DFT results

Cl/Al(111) with 3.6 Cl atoms nm⁻² adsorbed on the originally clean surface, removal of one surface atom as AlCl(g), 0.83 nm² slab cell by RPBE//r2SCAN+rVV10 (remark: not checked against measurements; a rebuilt layer, which a real surface needn't reach; an upper bound) -> E_removal (easiest site found, any ligands from the surface) 1.47 eV
H-saturated Si(111) (one H bonded to each top Si atom) after 5.2 H per nm² has been adsorbed, removal of one surface atom as SiH2(g), 1.15 nm² slab cell by rev-vdW-DF2//r2SCAN+rVV10 (remark: not checked against measurements; a rebuilt layer, which a real surface needn't reach; an upper bound) -> E_removal (easiest site found, any ligands from the surface) 2.78 eV